HSE06-D3(BJ)//r²SCAN+rVV10 run on α-cristobalite SiO₂(101) surface with 4.9 single silanol groups/nm², reaction Zr-O-H* + InMe3 → Zr-O-InMe2* + CH4 (next cycle's ligand exchange; following O-H* + ZrCl4 → O-ZrCl3* + HCl and then O-ZrCl3* + H2O → O-ZrCl2(OH)* + HCl and then O-ZrCl2(OH)* + H2O → O-ZrCl(OH)2* + HCl and then O-ZrCl(OH)2* + H2O → O-Zr(OH)3* + HCl; the grafted Zr is bonded to one O and one OH of the surface), cell area 1.63 nm² (remark: r2SCAN+rVV10 missed its lab check on barriers) finished: ΔE‡ relative to the adsorbed reactants = 0.57 eV, relative energy of the TS (separated reactants = 0) = -0.35 eV, maximum rise in energy from any state to a later one on the full reaction and desorption profile = 0.57 eV
r²SCAN+rVV10 run on otherwise Cl-covered Ge(001)-2×1, reaction SnCl4(g) → SnCl3* + Cl* (dissociative adsorption) at the two atoms of one dimer (bare Ge and bare Ge), 2.56 nm² cell (remark: this method missed its lab check on barriers) finished: activation energy with respect to the adsorbed reactant = 0.14 eV, saddle-point energy relative to the separated reactants = -0.58 eV, reverse activation energy from an intermediate = 1.39 eV, ΔE‡_overall, largest rise from any state to a subsequent one = 0.14 eV
r²SCAN+rVV10 run on Si(100)-(2×1) passivated with one Cl per dimer atom (two per dimer), etch step (*Ge)2(*SiCl)SiCl + Cl(g) → (*Ge)(*SiCl)SiCl2 + *Ge• (Cl• breaking the Si-Ge back bond, from the Si side; Ge in place of two of the site's Si neighbours), 1.18 nm² supercell (remark: this method missed its lab check on barriers; semilocal DFT tends to lower or remove radicals' barriers; the saddle covers only part of the step; the saddle may be that of another motion) finished: reaction barrier with respect to the adsorbed reactant = 0.03 eV, max_(i<j) (E_j − E_i) along the reaction path = 0.03 eV
rev-vdW-DF2//r²SCAN+rVV10 run on β-Si3N4(0001) with 6.0 NH2 and 6.0 NH per nm², etch step (*N)2(*NH)SiCl + HF(g) + H2O(g) → (*N)2SiClF···*NH2 + H2O(g) (HF adding across the Si-N back bond (to *NH), with H2O as the proton's relay), 1.50 nm² cell (remark: r2SCAN+rVV10 missed its lab check on barriers) finished: reaction barrier measured from the adsorbed initial state = 1.61 eV, relative TS energy (separated reactants = 0) = 0.28 eV, reverse activation energy from an intermediate = 0.97 eV